When N2O adsorbate on non-crystalline SiO2 with an areal density of 4.1 OH groups per nm² (coverage 0.69 per nm², intact) is calculated with r2SCAN+rVV10 (remark: one small patch, and a learned potential made the glass; the surface is metastable, as it has a lower form), the shortest hydrogen bond (O-H···N, from the surface's H to the acceptor) is 1.98 Å, the largest change in N-O bond length on adsorption is -0.007 Å and the largest change in N-N bond length on adsorption is -0.001 Å.